| Formula | Symmetry | Case | Theory | Remark | Result |
|---|---|---|---|---|---|
| Si adatom on Co(0001) | - | - | r2SCAN+rVV10 | this method missed its lab check on barriers | adatom migration barrier for hopping in the most favourable direction 0.100 eV |
| bromine atom replacing sulfur in a free-standing GaS monolayer | - | - | r2SCAN+rVV10 | such values missed their lab check | (+1/0) defect level above the top of the valence band 1.87 eV; (+1/0) defect level below the bottom of the conduction band 0.93 eV; CTL (+1/0) w.r.t. vacuum -4.62 eV; (0/-1) defect level above the top of the valence band 2.10 eV; (0/-1) defect level below the bottom of the conduction band 0.71 eV; CTL (0/-1) w.r.t. vacuum -4.40 eV |
| first transition state in the aqueous cleavage of the Hf-O bond of Hf(OH)3-OTi(OH)3 (a cluster model of doped or mixed HfO2) by HF with H3O⁺ | - | 3 further explicit waters, etchant at 1 mol/L, its parts already together, a path on which the metal first binds the new group; at this point: Hf-F forms | ωB97M-V/SMD//B3LYP-D4 | - | Hf-O Wiberg bond order (bond to the leaving group) 0.77; net atomic charge of the hafnium centre from intrinsic atomic orbitals 1.77 e; IAO charge q(O) of the leaving atom -0.72 e; Wiberg bond index of the forming Hf–F bond 0.10 |
| the reaction CHOH* → HCO* + H* on Ir(111) | - | - | rev-vdW-DF2 | - | stretched O-H bond length in the TS geometry (bond breaking) 1.40 Å; absolute value of the transition-state imaginary frequency, frozen slab 938 1/cm; net charge on the adsorbate at the saddle point (Bader partitioning) 0.03 e; ΔZPE‡ (forward) -0.19 eV |
| SiH$_2$N(C(CH$_3$)(NCH$_3$))(CH$_3$)* → SiHN(C(CH$_3$)(NCH$_3$))(CH$_3$)* + H* on the Si-terminated NiSi$_2$(111) surface | - | - | harmonic transition-state theory on r2SCAN+rVV10//rev-vdW-DF2 | the same calculation in rev-vdW-DF2 missed its lab check on barriers | lg(k$_{fwd}$/s⁻¹) at 200 °C 7.4; lg(k$_{fwd}$/s⁻¹) at 300 °C 8.3; lg(k$_{fwd}$/s⁻¹) at 400 °C 9.0; log10 of the site-normalized backward rate constant in s⁻¹ at unit coverages, 300 °C 7.2 |
| polar orthorhombic (Pca21) HfO2 with Al on 6.25% of the cation sites and compensating vacancies on 1.56% of the O sites | - | (001) film at -3% biaxial strain, one quasi-random Hf30Al2O63 cell, lowest unconstrained path found for polarization reversal in 32 formula units | HSE06 on r2SCAN+rVV10 geometries | - | theoretical energy band gap (at the transition state) 5.6 eV |
| inward diffusion of F at the Si-terminated tetragonal MoSi2(112) surface | - | 1.2 F atoms/nm², from its most stable site up to 2.15 Å deep to that 2.15 to 4.3 Å deep | r2SCAN+rVV10 + harmonic transition-state theory on rescaled rev-vdW-DF2 geometries and vibrations | not checked against measurements; a host atom moved far off its site | log10 of the rate coefficient in 1/s at 200 °C -19.6; log10 of the rate coefficient in 1/s at 300 °C -14.0; log10 of the rate coefficient in 1/s at 400 °C -10.0 |
| adsorbed N$_2$H$_4$ on Ru(0001) with preadsorbed NH at 9.8 per nm² | - | surface cell area 1.02 nm² | rev-vdW-DF2 | the layer rearranges into a higher form than its reference, and a lower one may exist | smallest bond length between N of the adsorbate and Ru of the surface 2.24 Å; longest N-H bond length in the adsorbate 1.03 Å; N–N bond length in the adsorbate 1.45 Å |
| TaCl$_5$ adsorbed on Cl-terminated Si(100)-(2×1) with one Cl per dimer atom | - | 0.85 intact molecules per nm² | rev-vdW-DF2//r2SCAN+rVV10 | not checked against measurements | E$_{ads}$ (negative for stable adsorption) -0.32 eV |
| GaInO$_4$Zn | P2/m, no. 10 | Os substitutional on Ga, Ga and Zn ordered in rows, charge +3, spin 1, about Cs symmetry, nucleus: Ga with 4 O at 1.83 to 1.93 Å, 3.28 Å from the atom with the most spin | DD-PBE0 on HSE06 geometries | - | C$_Q$(⁶⁹Ga) 18.3 MHz; Voronoi spin population of the atom 0.005 electrons |
| In-Ga-Zn oxide (amorphous, 1:1:2 metal atomic ratio) | - | Zn atom (bonded to 4 O at 1.92 to 2.14 Å), quenched sample no. 2, free of defects | LAK on r2SCAN geometries | such values missed their lab check; a learned potential made the glass | ⁶⁷Zn quadrupolar coupling constant C_Q 30.3 MHz |
| gaseous HfMeF2⁺ | - | singlet, cation of: difluoro(methyl)hafnium | ωB97X-D3(BJ) | - | Hf–C interatomic distance 2.135 Å; Hf–F interatomic distance (central atom to ligand) 1.849 Å; angle subtended at Hf by C and F 104 deg; ∠F–Hf–F 110 deg |
| gaseous MoO2Cl2 | - | name: dichlorodioxomolybdenum | ωB97X-D3(BJ) | - | Mo–O interatomic distance (central atom to ligand) 1.656 Å; Mo–Cl interatomic distance (central atom to ligand) 2.243 Å; ∠Cl–Mo–Cl 112 deg; Cl-Mo-O bond angle (min.) 109 deg; widest Cl–Mo–O angle 110 deg; ∠O–Mo–O 107 deg |
| zinc-blende AlP | F$\bar{4}$3m, no. 216 | Cl substitutional on P, best-case growth conditions for incorporation, μ_Cl = -2.37 eV and μ_P = -1.49 eV with the elemental standard states as zero | r2SCAN with HSE06 band edges | the defect may not keep this charge in a larger cell; not checked against measurements | formation energy E$_f$ of the defect with charge -1 for a Fermi level at the top of the valence band 5.96 eV |
| In$_2$O$_3$ (amorphous) | - | O atom (neighbours In at 2.15 Å (which has 5 O), In at 2.17 Å (5 O), In at 2.25 Å (5 O), In at 2.37 Å (6 O); 3.68 Å from the defect) at an O vacancy holding one H (charge -1; as H on metal; the missing O was bonded to 3 In; nearest metals In at 2.1 Å, In at 2.4 Å, In at 2.5 Å, In at 3.2 Å and In at 3.6 Å) | r2SCAN | not checked against measurements; a learned potential made the glass; it may ionize in a larger cell; metals trap two of the electrons, and in HSE06 such forms are almost never as stable as charge +1; includes a lasting rearrangement of the glass; without the cell's charged background, about 0.2 eV higher per unit of positive charge; with the core hole its sign may differ | initial-state chemical shift of the O 1s binding energy from its mean in the defect-free film -0.05 eV; initial-state chemical shift of the O 1s XPS binding energy from the same atom's defect-free value -0.76 eV |
| wurtzite-type Zn$_{0.67}$Mg$_{0.33}$O containing Ce at 4.17% of cation sites and charge-balancing cation vacancies at 4.17% of cation sites | - | stress-free, Zn$_{28}$Mg$_{16}$Ce$_2$O$_{48}$ SQS supercell, one configuration | r2SCAN+rVV10 | - | average Bader charge per Zn atom 1.28 e; average Bader charge per Mg atom 1.74 e; average Bader charge per Ce atom 2.31 e; average Bader charge per O atom -1.42 e |
| the gas-phase ion-pair formation e⁻ + RhClBr2 → RhBr2⁺ + Cl⁻ + e⁻ | - | - | r2SCAN-D4//ωB97X-D3(BJ) | not checked against measurements; a ground state's spin is unsure | thermodynamic threshold (T = 0 K) 8.21 eV |
| reaction NiCp2* + H* → Ni(Cp)* + CpH* on Ni/Si-terminated NiSi(111) | - | - | harmonic transition-state theory on RPBE//rev-vdW-DF2 | the surface itself rearranges; the saddle is only one stage's, and another may be higher; DFT didn't follow the whole path | log10 of the forward rate constant in site⁻¹ s⁻¹ at 200 °C and unit coverages -6.9; log10 of the forward rate constant in site⁻¹ s⁻¹ at 300 °C and unit coverages -3.5; log10 of the forward rate constant in site⁻¹ s⁻¹ at 400 °C and unit coverages -1.0; log10 of the site-normalized backward rate constant in s⁻¹ at unit coverages, 300 °C -16.1 |
| aqueous reaction of water with Si(NH$_2$)$_2$(OH)-NHSiH$_3$ (a model cluster for silicon nitride) that breaks the Si–N bond with the help of H$_2$PO$_4$⁻ | - | extra explicit waters: 3, etchant: 1 M, mechanism: associative, path: alternative to the lowest found | PBE0-D3(BJ)/SMD//B3LYP-D4 | this method missed its lab check; ωB97M-V's Si-N barriers are far below those from measured etch rates | Gibbs free energy barrier at 25 °C (largest rise from the reactants or any preceding minimum) 41.4 kJ mol⁻¹ |
| diamond-structure Si (Fd-3m) in which Al replaces 1.85% of the atoms (N_Al = 9.2×10²⁰ cm⁻³) | - | regularly spaced neutral dopants, constrained to the pristine r2SCAN cell, no SO coupling | LAK on r2SCAN geometries | the same calculation in HSE06 missed its lab check | theoretical doping-induced band gap change between the host-like band edges -0.112 eV |
| tetragonal (P42/nmc) phase of Hf$_{0.5}$Zr$_{0.5}$O$_2$ doped with Sc on 6.25% of cation sites, with 1.56% of the O sites vacant for charge compensation | - | lattice-matched to the polar phase's (001) plane under 0% biaxial strain, own minimum-energy orientation, cation disorder from a single Hf$_{15}$Zr$_{15}$Sc$_2$O$_{63}$ SQS | r2SCAN+rVV10 | - | O effective coordination number 3.3; average bond length of O 2.140 Å |
| beryllium–potassium neutral-atom pair in isolation | - | pair energy minus the sum of the isolated-atom energies, lowest state found | scalar-relativistic LDA | not checked against measurements | V(r = 1.3 Å) 9.662 eV; V(r = 1.4 Å) 7.211 eV; V(r = 1.5 Å) 5.569 eV; V(r = 1.6 Å) 4.395 eV; V(r = 1.8 Å) 2.761 eV; V(r = 2 Å) 1.653 eV |
| gas-phase dissociative electron attachment e⁻ + FeCpH(CO) → FeCpH⁻ + CO | - | - | PBE0-D3(BJ)//ωB97X-D3(BJ) | not checked against measurements | thermodynamic threshold (T = 0 K) 0.26 eV |
| monoclinic HfO$_2$ | - | P substitutional on O, charge 0, spin 1/2, on the O site with 3 Hf at a mean 2.08 Å, about C1 symmetry, nucleus: O with 4 Hf at 2.16 to 2.24 Å, 2.76 Å from the atom with the most spin | HSE06 | this charge is never the stable one | p-orbital spin population in the atom's PAW sphere 0.051 electrons |
| reaction CuI* + Al* → AlI* + Cu* on Cu(111) | - | - | optB88-vdW//rev-vdW-DF2 | this method puts whole depositions too far uphill | reaction energy E$_{rxn}$, non-interacting separate adsorbates -0.22 eV |
| single hydrogen atom at an oxygen vacancy site in amorphous In-Ga-Zn oxide, cation ratio In:Ga:Zn = 3:1:2 | - | averaged over sites, E$_F$ = CBM, ½O$_2$ and ½H$_2$ references | HISS | a learned potential made the glass; not checked against measurements | formation energy in charge state +1 3.33 eV |
| low quartz (O$_2$Si) | - | defect pair of a C substitutional on O and interstitial Cu, charge +1, spin 1, about C1 symmetry, nucleus: Cu with 1 C at 1.90 Å and 3 O at 2.05 to 2.11 Å, part of the defect, 1.9 Å from the atom with the most spin | HSE06 | transition-metal guests' couplings missed their lab check; the ground state is unsure; much of the isotropic part may be the PAW potential's error; the orbital term is left out, and may be large | isotropic hyperfine coupling constant a$_{iso}$ for ⁶³Cu 225 MHz |
| bare W(110) | - | tetrakis(dimethylamido)hafnium adsorbed on a full inhibitor layer of benzenethiol (bound by PhSH → C6H5* + S* + ½ H2; 2.0 per nm²), 1.48 nm² cell | transition-state theory on r2SCAN+rVV10 | not checked against measurements; with estimated vibrations | Arrhenius activation energy of molecular desorption at 250 °C 0.89 eV; log10 of the prefactor of molecular desorption in s⁻¹ at 250 °C 19.1; log10(k$_{des}$/s⁻¹) for molecular desorption at 150 °C 8.4; log10(k$_{des}$/s⁻¹) for molecular desorption at 250 °C 10.5; log10(k$_{des}$/s⁻¹) for molecular desorption at 350 °C 11.8 |
| SiO2 on Si(110) | - | Si atom (bonded to 1 O at 1.67 Å and 3 Si at 2.35 to 2.37 Å; 4.4 Å from the defect's centre; 0.6 Å into the Si from the interface) at interstitial H (charge -1; 4.5 Å into the Si from the interface) in a stack | r2SCAN ΔSCF on HSE06 geometries | atoms' shifts narrowly missed their lab check; one small model of the interface; the frozen core made Si's shifts 12% too large in test molecules | Si 2p XPS chemical shift from the mean binding energy inside the defect-free silicon 0.50 eV |
| gaseous Ni(C2H4)(CO) | - | name: carbonyl(ethylene)nickel | binary-encounter-Bethe (BEB) theory on Hartree-Fock orbitals with an ωB97M-V threshold | not checked against measurements; its ionization threshold is unsure; Hartree-Fock's electronic state may differ from DFT's | peak electron-impact total ionization cross section (TICS) 11.0 Å²; energy of the electron-impact ionisation cross-section maximum 98 eV |
| GaN:Y (4.17 cat%), layered hexagonal structure with the layers fixed flat | - | stress-free, Ga$_{46}$Y$_2$N$_{48}$ SQS supercell, one configuration | r2SCAN+rVV10 | - | average Bader charge per Ga atom 1.70 e; average Bader charge per Y atom 1.99 e; average Bader charge per N atom -1.71 e |
| interstitial Cu in amorphous Ni$_{50}$Zr$_{50}$ | - | relaxed from the largest voids, site-averaged | PBEsol on r2SCAN geometries | not checked against measurements; a learned potential made the glass | formation energy with μ_Cu = E(bulk Cu) 0.17 eV; saddle-point energy of the lowest-barrier hop relative to bulk Cu 0.87 eV |